First-principles data

Within PBEsol, ordered Cd0.5Zn0.5Se0.5Te0.5 (space group R3m) is found to have a calculated bandgap energy of 0.00 eV. SrBiFeNbO6 (space group R3) was studied in PBE0-1/3, where its calculated bandgap energy equals 4.08 eV. Y2OS2 (space group P4/nmm) was studied in HSE06+D3(BJ), where its softest optical mode frequency at q = 0 (negative if unstable) equals -28.24 cm-1. Within PET-MAD-S 1.6 (machine-learned potential), Ga6NP4As (space group P3m1) (2.5 GPa) is found to have a V/N of 18.6 A^3/atom.